Calculated properties

amorphous In-Ga-Zn-O (In:Ga:Zn = 2:1:2), O atom (of those within 4 Å) whose 1s level changes most at an O vacancy (charge 0) | r²SCAN (remark: such values missed their lab check; a learned potential made the glass; some sites may ionize in a larger cell; some sites include a lasting rearrangement of the glass) | ¹⁷O C_Q magnitude (mean of the 3 sites with 1 In and 2 Ga neighbors) 4.77 MHz
amorphous In-Ga-Zn-O (In:Ga:Zn = 2:1:1), O atom (of those within 4 Å) whose 1s level changes most at interstitial H (charge -1) | LAK on r²SCAN geometries (remark: such values missed their lab check; a learned potential made the glass; some sites aren't minima in HSE06; some sites include a lasting rearrangement of the glass; most sites probably have a lower form) | unsigned ¹⁷O QCC (C_Q), avg. of 32 sites 3.47 MHz | min abs(C_Q) of ¹⁷O over 32 sites 1.31 MHz | max abs(C_Q) of ¹⁷O over 32 sites 5.21 MHz | site-to-site variation in the absolute ¹⁷O quadrupole coupling constant C_Q (1σ, 32 sites) 1.14 MHz | ¹⁷O C_Q magnitude (mean of the 6 sites with 2 In and 1 Zn neighbors) 3.91 MHz
non-crystalline In-Ga oxide of metal composition In:Ga = 1:2, hydroxyl's O at interstitial H (charge +1) | LAK on r²SCAN geometries (remark: such values missed their lab check; a learned potential made the glass; some sites aren't minima in HSE06; some sites include a lasting rearrangement of the glass) | ¹⁷O C_Q magnitude (mean of the 10 sites with 1 In and 1 Ga neighbors) 6.38 MHz | ¹⁷O C_Q magnitude (mean of the 4 sites with 1 In and 2 Ga neighbors) 5.54 MHz
amorphous In-Ga-Zn-O (In:Ga:Zn = 4:2:3), O atom (of those within 4 Å) whose 1s level changes most at an O vacancy (charge 0) | HSE06 on r²SCAN geometries (remark: such values missed their lab check; a learned potential made the glass; some sites may ionize in a larger cell; some sites include a lasting rearrangement of the glass) | ¹⁷O quadrupole coupling constant magnitude C_Q averaged over the 4 sites where the ¹⁷O bonds to 1 In, 1 Ga and 1 Zn 4.37 MHz
amorphous In-Ga-Zn oxide (In:Ga:Zn = 1:1:4), O atom (of those within 4 Å) whose 1s level changes most at an O vacancy (charge +2) | r²SCAN (remark: such values missed their lab check; a learned potential made the glass; some sites include a lasting rearrangement of the glass) | unsigned ¹⁷O QCC (C_Q), avg. of 24 sites 3.10 MHz | min abs(C_Q) of ¹⁷O over 24 sites 0.97 MHz | max abs(C_Q) of ¹⁷O over 24 sites 5.76 MHz | site-to-site variation in the absolute ¹⁷O quadrupole coupling constant C_Q (1σ, 24 sites) 1.45 MHz | ¹⁷O C_Q magnitude (mean of the 4 sites with 1 Ga and 3 Zn neighbors) 2.69 MHz | ¹⁷O quadrupole coupling constant magnitude C_Q averaged over the 5 sites where the ¹⁷O bonds to 1 In, 1 Ga and 1 Zn 4.86 MHz
amorphous In-Ga-Zn-O (In:Ga:Zn = 3:1:2), O atom (of those within 4 Å) whose 1s level changes most at interstitial H (charge -1) | r²SCAN (remark: such values missed their lab check; a learned potential made the glass; some sites aren't minima in HSE06; some sites include a lasting rearrangement of the glass; most sites probably have a lower form) | unsigned ¹⁷O QCC (C_Q), avg. of 28 sites 3.86 MHz | min abs(C_Q) of ¹⁷O over 28 sites 1.50 MHz | max abs(C_Q) of ¹⁷O over 28 sites 6.33 MHz | site-to-site variation in the absolute ¹⁷O quadrupole coupling constant C_Q (1σ, 28 sites) 1.16 MHz
amorphous In-Ga oxide (In:Ga = 1:5), O atom (of those within 4 Å) whose 1s level changes most at an O vacancy holding two H (charge 0) | r²SCAN (remark: such values missed their lab check; a learned potential made the glass; some sites include a lasting rearrangement of the glass) | unsigned ¹⁷O QCC (C_Q), avg. of 8 sites 3.83 MHz | min abs(C_Q) of ¹⁷O over 8 sites 1.76 MHz | max abs(C_Q) of ¹⁷O over 8 sites 5.48 MHz | site-to-site variation in the absolute ¹⁷O quadrupole coupling constant C_Q (1σ, 8 sites) 1.51 MHz
non-crystalline In-Zn oxide of metal composition In:Zn = 1:1, O atom (of those within 4 Å) whose 1s level changes most at an O vacancy holding one H (charge +1) | HSE06 on r²SCAN geometries (remark: such values missed their lab check; a learned potential made the glass; some sites aren't minima in HSE06; some sites include a lasting rearrangement of the glass) | ¹⁷O C_Q magnitude (mean of the 3 sites with 1 In and 3 Zn neighbors) 2.76 MHz
amorphous In-Ga-Zn oxide (In:Ga:Zn = 10:1:1), O atom (of those within 4 Å) whose 1s level changes most at an O vacancy (charge +2) | r²SCAN (remark: such values missed their lab check; a learned potential made the glass; some sites aren't minima in HSE06; some sites include a lasting rearrangement of the glass) | ¹⁷O C_Q magnitude (mean of the 8 sites with 3 In and 1 Zn neighbors) 2.49 MHz | average absolute quadrupolar coupling constant C_Q of O-17, 10 sites bonded to 4 In 2.39 MHz
amorphous In-Ga-Zn-O (In:Ga:Zn = 1:2:1), O atom (of those within 4 Å) whose 1s level changes most at interstitial H (charge -1) | LAK on r²SCAN geometries (remark: such values missed their lab check; a learned potential made the glass; most sites include a lasting rearrangement of the glass; most sites probably have a lower form) | unsigned ¹⁷O QCC (C_Q), avg. of 31 sites 3.81 MHz | min abs(C_Q) of ¹⁷O over 31 sites 2.23 MHz | max abs(C_Q) of ¹⁷O over 31 sites 6.14 MHz | site-to-site variation in the absolute ¹⁷O quadrupole coupling constant C_Q (1σ, 31 sites) 1.05 MHz | ¹⁷O C_Q magnitude (mean of the 6 sites with 2 Ga and 1 Zn neighbors) 4.64 MHz | ¹⁷O C_Q magnitude (mean of the 4 sites with 1 In and 2 Ga neighbors) 3.97 MHz
amorphous Ga-Zn oxide (Ga:Zn = 2:1), O atom (of those within 4 Å) whose 1s level changes most at an O vacancy (charge 0) | HSE06 on r²SCAN geometries (remark: such values missed their lab check; a learned potential made the glass; some sites include a lasting rearrangement of the glass) | ¹⁷O C_Q magnitude (mean of the 3 sites with 1 Ga and 3 Zn neighbors) 3.57 MHz
amorphous In-Ga-Zn-O (In:Ga:Zn = 1:3:2), hydroxyl's O at interstitial H (charge +1) | LAK on r²SCAN geometries (remark: such values missed their lab check; a learned potential made the glass; some sites include a lasting rearrangement of the glass) | unsigned ¹⁷O QCC (C_Q), avg. of 35 sites 5.88 MHz | min abs(C_Q) of ¹⁷O over 35 sites 3.07 MHz | max abs(C_Q) of ¹⁷O over 35 sites 8.39 MHz | site-to-site variation in the absolute ¹⁷O quadrupole coupling constant C_Q (1σ, 35 sites) 1.14 MHz | average absolute quadrupolar coupling constant C_Q of O-17, 3 sites bonded to 2 Ga 6.59 MHz | ¹⁷O C_Q magnitude (mean of the 5 sites with 1 Ga and 1 Zn neighbors) 6.50 MHz